Crystal	Case	Method	Remark	Result
amorphous HfO2 on amorphous In3GaZn2O8	Ga atom (bonded to 3 O at 1.85 to 1.97 Å and 1 Zn at 2.48 Å; 1.4 Å from the defect's centre; 1.1 Å into the amorphous In3GaZn2O8 from the interface) at an O vacancy (charge 0; 0.5 Å into the amorphous In3GaZn2O8 from the interface) in a stack	r2SCAN ΔSCF on HSE06 geometries	atoms' shifts narrowly missed their lab check; one small model of the interface	Ga 2p chemical shift from the average binding energy in the bulk-like region of the amorphous In$_3$GaZn$_2$O$_8$ in the absence of the defect -0.28 eV
a-Ga-Zn-O (cation ratio Ga:Zn = 5:1)	Ga atom (neighbours O at 1.89, 1.91, 1.93 and 2.09 Å; H at 1.62 Å; nearest metal Ga at 3.08 Å; 1.62 Å from the defect) at interstitial H (charge -1; as H on metal; nearest metals Ga at 1.6 Å, Ga at 2.3 Å, Ga at 2.8 Å, Ga at 2.9 Å and Zn at 3.0 Å)	HSE06 ΔSCF on r2SCAN geometries	not checked against measurements; a learned potential made the glass; usually not the lowest form at this charge; without the cell's charged background, about 0.2 eV higher per unit of positive charge	Ga 2p binding energy relative to the average for gallium in the defect-free film -0.43 eV